Simulation summary

Task: estimate the r2SCAN+rVV10 result for the reaction WF6 → WF5* + F* (dissociative adsorption) on clean monoclinic WO3(001) (1.08 nm² cell).
Answer: length of the new W-O bond in the product 1.88 Å and length of the new F-W bond in the product 1.91 Å